Calculated properties

Q: What does r2SCAN give for ScPt7P2 (space group No. 139)?
A: The N(EF) is 0.25 per eV per atom.